Simulation summary

Pd8Si2Sb (space group No. 12)
functional: DFT (r2SCAN)
field gradient Vzz (Si): -1.02 ×10²¹ V/m²
field gradient's asymmetry (Si): 0.07
field gradient Vzz (Sb): -10.8 ×10²¹ V/m²
field gradient's asymmetry (Sb): 0.86
quadrupole coupling size (Sb): 142 MHz
highest NQR line (Sb): 38.3 MHz

Mo2Ru5SiB2 (space group No. 127)
functional: DFT (r2SCAN)
mean Bader charge (Mo): 0.90 e
mean Bader charge (Ru): -0.42 e
mean Bader charge (Si): 0.71 e
mean Bader charge (B): -0.21 e